Computed values

compound, case, method, remark, result
freestanding (110)-oriented monoclinic HfO2 (P21/c) thin film with a thickness of 8 cation layers, uncovered surfaces, HSE06 on r2SCAN+rVV10 geometries, not checked against measurements, surface energy γ (mean of both faces) 1.51 J/m2; energy measured from that of the bulk P21/c monoclinic structure 446.1 meV per cation; absolute vacuum-level difference between the two surfaces 0.00 eV
"slab model of the antipolar orthorhombic Pbca ZrO2 (100) surface (free-standing, 6 cation layers)", "surface cell repeated 1 by 2, nothing adsorbed, indexed using cell edges of 10.1, 5.3 and 5.1 Å", r2SCAN+rVV10, not checked against measurements, surface energy γ (mean of both faces) 2.12 J/m2; energy measured from that of the bulk P21/c monoclinic structure 610.6 meV per cation; energy of the parent bulk crystal relative to the bulk monoclinic (P21/c) phase 21.0 meV per cation; absolute vacuum-level difference between the two surfaces 0.00 eV